We ran r2SCAN+rVV10 on wurtzite Al0.67Sc0.33N alloyed with Ca and Ti at 4.17% and 4.17% of the cation sites, respectively (fully relaxed, single Al28Sc16Ti2Ca2N48 SQS) and found that its density is 3.400 g/cm^3, its effective polar phonon frequency for E ⊥ c is 595 cm-1 and its effective polar-mode frequency along the c-axis is 479 cm-1.
When monoclinic P21/c HfO2 with 6.25% Y substitution on the cation sublattice and, on the O sublattice, 1.56% charge-compensating plus 3.12% uncompensated vacancies (fully relaxed, single Hf30Y2O61 SQS) is calculated with r2SCAN+rVV10, the density is 9.793 g/cm^3 and the effective polar phonon wavenumber is 346 cm-1.
When Ce-doped m-HfO2 (P21/c), 6.25 cat% Ce (film constrained in plane to the (001) net of the polar phase, biaxially strained by -3%, own lowest-energy orientation, alloy modeled by one Hf30Ce2O64 SQS) is calculated with r2SCAN+rVV10, the density is 10.335 g/cm^3 and the effective polar phonon wavenumber is 361 cm-1.
When P42/nmc-phase ZrO2 whose cation sites are 6.25% In and whose O sites are 1.56% vacant, the vacancies compensating the dopant (film constrained in plane to the (111) net of the polar phase, biaxially strained by +2%, own lowest-energy orientation, alloy modeled by one Zr30In2O63 SQS) is calculated with r2SCAN+rVV10 (remark: the tetragonal cell is distorted, and is tetragonal only on average), the density is 6.002 g/cm^3 and the effective polar phonon wavenumber is 240 cm-1.
When solid Nb(acac)(OMe)2Cl2 (molecular crystal in the P21/c structure, primitive cell of 4 formula units) is calculated with rev-vdW-DF2, the density is 1.755 g/cm^3 and the unique-axis cell parameter is 11.593 angstrom.
When randomly distributed O interstitials in Pd2Si (P-62m) (3.2 for every 100 atomic sites of the perfect crystal) is calculated with PBEsol (remark: many defects may have changed form on relaxing; a cell changed shape, which a film might not allow), the density is 9.44 g/cm^3 and the (V − V_perfect)/V_perfect at equal number of lattice sites (uncertainty ≥ 0.5 pp) is 2.3 %.
We ran r2SCAN+rVV10 on tetragonal (P42/nmc) HfO2 with Sn on 12.5% of the cation sites (stress-free, one quasi-random Hf28Sn4O64 cell) (remark: the tetragonal cell is distorted, and is tetragonal only on average) and found that its density is 10.077 g/cm^3 and its effective polar phonon wavenumber is 204 cm-1.
When P42/nmc-phase ZrO2 whose cation sites are 6.25% Ba and whose O sites are 3.12% vacant, the vacancies compensating the dopant (film constrained in plane to the (001) net of the polar phase, biaxially strained by -2%, own lowest-energy orientation, alloy modeled by one Zr30Ba2O62 SQS) is calculated with r2SCAN+rVV10 (remark: the tetragonal cell is distorted, and is tetragonal only on average), the density is 6.099 g/cm^3 and the effective polar phonon wavenumber is 245 cm-1.
We ran r2SCAN+rVV10 on wurtzite-type AlN ((0001) epitaxial film, in-plane biaxial strain +2%) and found that its density is 3.191 g/cm^3, its effective polar phonon frequency for E ⊥ c is 646 cm-1 and its effective polar-mode frequency along the c-axis is 599 cm-1.
We ran r2SCAN+rVV10 on wurtzite AlN alloyed with Zn and Ti at 16.7% and 16.7% of the cation sites, respectively (fully relaxed, single Al32Zn8Ti8N48 SQS) and found that its density is 3.876 g/cm^3, its effective polar phonon frequency for E ⊥ c is 612 cm-1 and its effective polar-mode frequency along the c-axis is 538 cm-1.
We ran r2SCAN+rVV10 on tetragonal (P42/nmc) HfO2 with Al on 6.25% of the cation sites and Ta on 6.25% of the cation sites (stress-free, one quasi-random Hf28Al2Ta2O64 cell) (remark: the tetragonal cell is distorted, and is tetragonal only on average) and found that its density is 10.059 g/cm^3 and its effective polar phonon wavenumber is 278 cm-1.
When wurtzite AlN alloyed with Mg and Zr at 25% and 25% of the cation sites, respectively (fully relaxed, single Al24Mg12Zr12N48 SQS) is calculated with r2SCAN+rVV10, the density is 3.896 g/cm^3, the effective polar phonon frequency for E ⊥ c is 575 cm-1 and the effective polar-mode frequency along the c-axis is 420 cm-1.
We ran r2SCAN+rVV10 on aluminum and niobium co-doped tetragonal-phase HfO2 (P42/nmc), at 6.25% and 6.25% of cation sites, respectively (film constrained in plane to the (001) net of the polar phase, biaxially strained by -2%, own lowest-energy orientation, alloy modeled by one Hf28Al2Nb2O64 SQS) (remark: the tetragonal cell is distorted, and is tetragonal only on average) and found that its density is 9.890 g/cm^3 and its effective polar phonon wavenumber is 261 cm-1.
We ran r2SCAN+rVV10 on wurtzite Al0.67Sc0.33N with Ga on 33.3% of the cation sites (stress-free, one quasi-random Sc16Al16Ga16N48 cell) and found that its density is 4.282 g/cm^3, its effective polar phonon frequency for E ⊥ c is 575 cm-1 and its effective polar-mode frequency along the c-axis is 482 cm-1.
We ran PBEsol on randomly distributed Sc vacancies in Al3Sc (Pm-3m) (2.9 defects per 100 lattice sites, i.e. 12% of the Sc sublattice) and found that its density is 3.00 g/cm^3 and its (V − V_perfect)/V_perfect at equal number of lattice sites (uncertainty ≥ 0.5 pp) is -1.3 %.
When hydrogenated amorphous silicon carbide (SiC:H) with 42% H (modelled as Si40C44H60) (over 5 cells of 144 atoms) is calculated with r2SCAN+rVV10 (remark: the glass is a bond-switching model), the density is 1.96 g/cm³.
When wurtzite AlN with Ca on 16.7% of the cation sites and Zr on 16.7% of the cation sites (stress-free, one quasi-random Al32Ca8Zr8N48 cell) is calculated with r2SCAN+rVV10, the density is 3.674 g/cm^3, the effective polar phonon frequency for E ⊥ c is 555 cm-1 and the effective polar-mode frequency along the c-axis is 459 cm-1.
We ran r2SCAN+rVV10 on hydrogen-free a-SiOC containing 9 at.% carbon (Si42C10O64 cell) (over 5 realizations of a 116-atom cell) (remark: the glass is a bond-switching model) and found that its density is 2.39 g/cm³.
We ran r2SCAN+rVV10 on wurtzite Al0.67Sc0.33N alloyed with Mg and Ti at 2.08% and 2.08% of the cation sites, respectively (fully relaxed, single Al30Sc16TiMgN48 SQS) and found that its density is 3.397 g/cm^3, its effective polar phonon frequency for E ⊥ c is 610 cm-1 and its effective polar-mode frequency along the c-axis is 485 cm-1.
When randomly distributed substitutional Al on Ru sites in Ru (P63/mmc) (3.1 for every 100 atomic sites of the perfect crystal) is calculated with PBEsol, the density is 12.4 g/cm^3 and the (V − V_perfect)/V_perfect at equal number of lattice sites (uncertainty ≥ 0.5 pp) is 0.1 %.
We ran r²SCAN on amorphous Ta4N5 (remark: not checked against measurements; a learned potential made the glass) and found that its density is 12.26 g/cm³ and its rough bulk modulus is 240 GPa.
When monoclinic (P21/c) ZrO2 with In on 6.25% of the cation sites and Ta on 6.25% of the cation sites (stress-free, one quasi-random Zr28In2Ta2O64 cell) is calculated with r2SCAN+rVV10, the density is 6.202 g/cm^3 and the effective polar phonon wavenumber is 344 cm-1.
We ran rev-vdW-DF2 on solid Ru(C12H13)(C5Me5) (C12H13 has SMILES CC1(C)C=CC=C2C=CC=C[C-]21) (molecular crystal in the P21/c structure, primitive cell of 4 formula units) and found that its density is 1.459 g/cm^3 and its unique-axis cell parameter is 8.475 angstrom.
When m-ZrO2 (P21/c) (on a (001) polar-phase template at -1% epitaxial strain, each phase in its own minimum-energy orientation) is calculated with r2SCAN+rVV10, the density is 5.953 g/cm^3 and the effective polar phonon wavenumber is 360 cm-1.